Computed values

## low-density non-crystalline InGaZnO₄ (mass density 4.75 g/cm³), O atom (neighbours Ga at 1.87 Å (which has 4 O), In at 2.09 Å (5 O), In at 2.21 Å (5 O), In at 2.54 Å (4 O); 2.4 Å from the defect) at an O vacancy (charge 0; the missing O was bonded to 2 In and 1 Ga; nearest metals Ga at 1.9 Å, In at 1.9 Å, In at 2.4 Å, Zn at 3.3 Å and Zn at 3.4 Å)
HSE06 ΔSCF on r2SCAN geometries results
remark: not checked against measurements; a learned potential made the glass; the structure isn't a minimum in HSE06
O 1s core-level binding energy shift relative to the O average in the defect-free film: 0.59 eV